First-principles data

Crystal  Space group  Theory  Result
Pb<sub>2</sub>BO<sub>3</sub>I  P321, No. 150  at 0 K, r²SCAN+rVV10  maximum clamped Pockels coefficient r^S 2.54 pm/V; max. n³r^S 23.1 pm/V; maximum clamped electro-optic figure of merit n³r/ε (ε along the field) 2.33 pm/V
BePbSiO<sub>4</sub>  Cc, No. 9  at 0 K, r²SCAN  maximum clamped Pockels coefficient r^S 8.87 pm/V; clamped n³r along the optimal direction 62.4 pm/V; largest clamped electro-optic figure of merit n³r/ε with ε along the field 2.80 pm/V